Q: What does transition-state theory on r2SCAN+rVV10 give for TaCl5 adsorbed on a full inhibitor layer of (dimethylamino)trimethylsilane (bound by SiMe3(NMe2) + H* → SiC3H9* + C2H7N; 2.8 per nm²), less one molecule per cell, on amorphous SiO₂ surface with an OH density of 4.1 nm⁻² (cell footprint 1.45 nm², gas pressure set to 10 Pa) (remark: not checked against measurements; one patch of a glass that a learned potential made; the slab has a lower form; with estimated vibrations)?
A: The log10 of the equilibrium fractional coverage by the intact molecule, ignoring reactions (400 °C) is -7.2.